DFT results

With r²SCAN, we obtain for diffusion of the N vacancy along the (0001) twin boundary in WC-type TaN (remark: not checked against measurements) a defect formation energy at the boundary minus that of the same defect in bulk TaN of -1.77 eV.